Calculated properties

| Crystal | Space group | Functional | Polycrystalline shear wave velocity [km/s] | Θ_D (elastic) [K] |
|---|---|---|---|---|
| Zn2HgSe3 | Imm2 | DFT (PBEsol) | 1.886 | 217.4 |
| Ba4SeS3I4 | C2 | PET-OMat-S (machine-learned potential) | 1.379 | 135.2 |